{"compound": "near-interface Fe_In defect in a-Al2O3/In2O3(001) (bixbyite)", "system": "site in bixbyite In2O3, depth 3.7 Å, origin at interface 1", "method": "HSE06", "remark": "one site in one model; shallow levels aren't counted", "energetically favored charge state for a Fermi energy at the top of the bixbyite In2O3 valence band [e]": 1, "most stable charge state for EF at the bixbyite In2O3 CBM [e]": 0.00}